Compound, Symmetry, Case, Functional, Result
CdMg6Se2Te5, R3m, -, MACE-MPA-0 (machine-learned potential), lowest zone-center optical phonon frequency (negative if imaginary) 18.41 1/cm
bismuth indium oxide BiIn₃O₆, "R3, #146", -, MACE-MPA-0 (machine-learned potential), lowest zone-center optical phonon frequency (negative if imaginary) 99.06 1/cm
lutetium orthophosphate (LuPO₄), "I4₁/amd, #141", fixed LaPO₄ cell, r²SCAN, lowest zone-center optical phonon frequency (negative if imaginary) 74.28 1/cm
KSbO3, R-3, -, PBEsol, lowest zone-center optical phonon frequency (negative if imaginary) 130.5 1/cm; mean high-frequency relative permittivity 3.232; long-wavelength index of refraction (isotropic average) 1.798; birefringence Δn (ne − no) -0.189
CsGeI2Br, Pmmm, -, PBE, lowest zone-center optical phonon frequency (negative if imaginary) -102.7 1/cm
WSiC₂, "P3m1, #156", "(0001) biaxial strain, ε = +1.5%", PBEsol, lowest zone-center optical phonon frequency (negative if imaginary) 150.0 1/cm
Mo₂Se₃Te, "P3m1, #156", "(0001) biaxial strain, ε = -2.4%", PBE+D3(BJ), lowest zone-center optical phonon frequency (negative if imaginary) 31.71 1/cm
Zn2SeTe, P3m1, -, r²SCAN, lowest zone-center optical phonon frequency (negative if imaginary) 48.01 1/cm